free-standing ZrO$_{2}$ slab (parent phase: polar orthorhombic Pca21, orientation: (001), cation layers: 6), polar c axis, 27 Å² surface cell with 3 H$_{2}$O adsorbed per face and 1 H⁺ moved from the P+ face to the P− face; LDA on r2SCAN+rVV10 geometries (remark: not checked against measurements; some molecules are loosely bound and turn easily; sensitive to the arrangement of H); vacuum level (VL) offset of the +P face with respect to the −P face 0.89 eV
a free-standing (001) film of 6 cation layers cut from polar orthorhombic (Pca21) HfO2, polar axis c, with 2 × (O replaced by NH) on each face per 26 Å² cell, faces named by its polarization as cut; PBEsol on r2SCAN+rVV10 geometries (remark: not checked against measurements; the film left that phase as it relaxed, and what it became depends on the search; sensitive to the arrangement of H); vacuum level (VL) offset of the +P face with respect to the −P face 0.00 eV
free-standing Hf$_{0.5}$Zr$_{0.5}$O$_{2}$ slab (parent phase: polar orthorhombic Pca21, orientation: (111), cation layers: 2), spontaneous polarization along c, Hf and Zr on alternating atomic planes, 2:1 F-for-O exchange, 4 O replaced per 45 Å² of each surface; HSE06 on r2SCAN+rVV10 geometries (remark: not checked against measurements; it may have no barrier to the lower form; only metastable); vacuum level (VL) offset of the +P face with respect to the −P face -0.46 eV; IE shift vs. bare film (from bulk E$_{v}$, avg. of both faces) 2.88 eV